Simulation summary

Formula, Space group, Case, Theory, Result
Al4N2PSb, Pm, +1% uniaxial strain along [001], LDA, DOS within ~0.2 eV of EF 0.119 states/eV per atom; strain energy per atom 0.692 meV per atom; applied uniaxial stress (σ > 0 for tension) 1.275 GPa
B19 PtTi, "Pmma, no. 51", -, LDA, DOS within ~0.2 eV of EF 1.036 states/eV per atom; Fermi-surface average of vF 3.255 10⁵ m/s
BiPtEr, "F-43m, no. 216", in the unit cell of ErPtSb, PBEsol+SOC, DOS within ~0.2 eV of EF 2.428 states/eV per atom; largest on-site spin moment 2.476 μB; max. abs. orbital moment on a single atom 3.288 μB
Heusler Fe2MnGe, -, -, HSE06, DOS within ~0.2 eV of EF 0.747 states/eV per atom; spin polarisation in the vicinity of the Fermi level -72.70 %; largest on-site spin moment 3.801 μB